- VTiHfS4Te2 (Cm): PBEsol+DMFT calculated band gap 0.00 eV